DFT results

an O vacancy in amorphous InGaZnO4 (cooled at 3 K/ps) by DD-PBE0 (remark: a learned potential made the glass; not checked against measurements) => standard deviation over samples of the long-range migration barrier from the deepest site, charge +2 0.23 eV
vacant O site in amorphous In–Ga–Zn oxide (In:Ga:Zn = 1:4:1) by HSE06 (remark: a learned potential made the glass; not checked against measurements) => standard deviation over samples of the long-range migration barrier from the deepest site, charge +2 0.35 eV
O-vacancy defect in an a-In-Zn-O film composition of In:Zn = 2:1 (atomic) by DD-PBE0 (remark: a learned potential made the glass; not checked against measurements) => standard deviation over samples of the long-range migration barrier from the deepest site, charge +2 0.19 eV
oxygen vacancy point defect in non-crystalline Ga$_2$O$_3$ by HSE06 (relaxed in HSE06) (remark: a learned potential made the glass; not checked against measurements) => standard deviation over samples of the long-range migration barrier from the deepest site, charge +2 0.25 eV
O-vacancy defect in an a-Ga-Zn-O film composition of Ga:Zn = 1:2 (atomic) by HSE06 (relaxed in HSE06) (remark: a learned potential made the glass; not checked against measurements) => standard deviation over samples of the long-range migration barrier from the deepest site, charge +2 0.25 eV
interstitial H in amorphous In-Ga-Zn oxide (In:Ga:Zn = 1:3:6) by HSE06 (remark: a learned potential made the glass; the activation energy is too high, to judge by measurements) => standard deviation over samples of the long-range migration barrier from the deepest site, charge +1 0.08 eV
oxygen vacancy point defect in non-crystalline In$_2$O$_3$ by HSE06 (relaxed in HSE06) (remark: a learned potential made the glass; not checked against measurements) => standard deviation over samples of the long-range migration barrier from the deepest site, charge +2 0.19 eV
H_i in a-In-Zn-O (In:Zn = 5:1) by r²SCAN (remark: a learned potential made the glass; the activation energy is too high, to judge by measurements) => standard deviation over samples of the long-range migration barrier from the deepest site, charge +1 0.12 eV
an O vacancy in amorphous In-Ga-Zn oxide (In:Ga:Zn = 3:1:1) by HSE06 (remark: a learned potential made the glass; not checked against measurements) => standard deviation over samples of the long-range migration barrier from the deepest site, charge +2 0.36 eV
H_i defect in amorphous In-Ga-Zn oxide, cation ratio In:Ga:Zn = 5:1:3 by HISS (remark: a learned potential made the glass; the activation energy is too high, to judge by measurements) => standard deviation over samples of the long-range migration barrier from the deepest site, charge +1 0.09 eV